First-principles data

Crystal	Space group	System	Functional	Density of states within about 0.4 eV of the Fermi level [states/eV per atom]
Zn7Al	Fm-3m	Hg replacing Al (HgAl), 1 in 4	HSE06	0.290
Mo3Ni	Pm-3n	neutral missing Ni atom (VNi), 32-atom cell	PBEsol	1.055